Simulation summary

Mo6 Ti7 in R-3m, No. 166; r²SCAN; average DOS within approximately ±0.4 eV of the Fermi level: 1.012 states/eV per atom
NiSi2 in Pnnm; GGA-PBEsol; average DOS within approximately ±0.4 eV of the Fermi level: 0.319 states/eV per atom
β-NbPt3, pressurized to 10 GPa; SG4; average DOS within approximately ±0.4 eV of the Fermi level: 0.504 states/eV per atom
C4 N5 O3 in P-1, No. 2, pressurized to 4.5 GPa; HSE06+D3(BJ); average DOS within approximately ±0.4 eV of the Fermi level: 0.150 states/eV per atom
σ-Ta2Al in P42/mnm; N12; average DOS within approximately ±0.4 eV of the Fermi level: 0.652 states/eV per atom
Cu1 Ge1 P2 in Cm, No. 8; GGA-PBEsol; average DOS within approximately ±0.4 eV of the Fermi level: 0.308 states/eV per atom; total energy with respect to the I-42d-ordered phase: 15.71 meV atom⁻¹
Hf3 Mn1 Pd12 in P4/mmm, No. 123; r²SCAN; average DOS within approximately ±0.4 eV of the Fermi level: 0.319 states/eV per atom; electron spin polarization in an energy window around EF: 4.71 %; max. atomic spin moment ms: 4.365 μB
Ge1 Nb1 Ni1 in Pnma, No. 62, (001) in-plane biaxial strain of -2%; GGA-PBEsol; average DOS within approximately ±0.4 eV of the Fermi level: 0.626 states/eV per atom; energy difference ΔE with respect to the unstrained lattice: 12.55 meV atom⁻¹; average in-plane stress (tensile positive): -7.156 GPa
Hf1 O8 Ti2 V1 in C222, No. 21, (100) in-plane biaxial strain of -0.8%; GGA-PBEsol; average DOS within approximately ±0.4 eV of the Fermi level: 0.328 states/eV per atom; electron spin polarization in an energy window around EF: 86.46 %; max. atomic spin moment ms: 0.879 μB; energy difference ΔE with respect to the unstrained lattice: 1.069 meV atom⁻¹; average in-plane stress (tensile positive): -1.625 GPa
ordered Ba0.5Sr1.5LaO3 in C2, No. 5; vdW-DF3-opt1; average DOS within approximately ±0.4 eV of the Fermi level: 0.254 states/eV per atom
As4 Ga1 In5 P2 in P4mm, No. 99, pressurized to 1.5 GPa; r²SCAN; average DOS within approximately ±0.4 eV of the Fermi level: 0.447 states/eV per atom
MgCd3Ta2Pd18 in I4mm; r²SCAN+SOC; average DOS within approximately ±0.4 eV of the Fermi level: 0.639 states/eV per atom
Mo1 Te8 Ti1 W2 in P3m1, No. 156, -1.6% uniaxial deformation along [1-100]; r²SCAN+rVV10; average DOS within approximately ±0.4 eV of the Fermi level: 0.247 states/eV per atom; energy difference ΔE with respect to the unstrained lattice: 2.245 meV atom⁻¹; σ (uniaxial, tension positive): -1.619 GPa
Hf1 Te6 V1 Zr1 in Cm, No. 8, FM spin arrangement; r²SCAN+D3(BJ); average DOS within approximately ±0.4 eV of the Fermi level: 0.429 states/eV per atom; electron spin polarization in an energy window around EF: 50.73 %; max. atomic spin moment ms: 1.943 μB
In3 N2 Sb1 in P31m, No. 157; GGA-PBEsol; average DOS within approximately ±0.4 eV of the Fermi level: 0.222 states/eV per atom
Ti2NbCo6Ni3 in R3m; DFT-LDA; average DOS within approximately ±0.4 eV of the Fermi level: 1.175 states/eV per atom
Cr4 In1 Ni1 Se8 in F-43m, No. 216; GGA-PBEsol (remark: doubtful); average DOS within approximately ±0.4 eV of the Fermi level: 0.411 states/eV per atom; electron spin polarization in an energy window around EF: 67.53 %; VRH shear modulus G: 20.02 GPa; E_VRH: 55.36 GPa; elastic stiffness constant C11: 109.1 GPa; elastic stiffness constant C12: 63.30 GPa
Co1 Mg1 Mn1 Pt1 in P-42m, No. 111, (100) in-plane biaxial strain of +2%; GGA-PBEsol; average DOS within approximately ±0.4 eV of the Fermi level: 0.843 states/eV per atom; electron spin polarization in an energy window around EF: 12.83 %; max. atomic spin moment ms: 3.155 μB; energy difference ΔE with respect to the unstrained lattice: 5.349 meV atom⁻¹; average in-plane stress (tensile positive): 3.128 GPa
C2 Cr1 Mo2 N2 Nb1 in P-3m1, No. 164, +3% uniaxial deformation along [11-20]; GGA-PBEsol; average DOS within approximately ±0.4 eV of the Fermi level: 0.417 states/eV per atom; energy difference ΔE with respect to the unstrained lattice: 12.80 meV atom⁻¹; σ (uniaxial, tension positive): 13.87 GPa
Ga3Al5N7P in P3m1; GGA-PBEsol; average DOS within approximately ±0.4 eV of the Fermi level: 0.066 states/eV per atom
C8H6N2O2Te4 in P-1, No. 2, pressurized to 8 GPa; r²SCAN; average DOS within approximately ±0.4 eV of the Fermi level: 0.044 states/eV per atom
Ag3CuBr8 in R-3m, at 2 GPa; GFN1-xTB (tight binding); average DOS within approximately ±0.4 eV of the Fermi level: 0.715 states/eV per atom
Fe2 In1 Si1 in P4/mmm, No. 123, nonmagnetic calculation; HISS; average DOS within approximately ±0.4 eV of the Fermi level: 0.247 states/eV per atom
Ta3W2Mo in Cmmm; r²SCAN; average DOS within approximately ±0.4 eV of the Fermi level: 0.752 states/eV per atom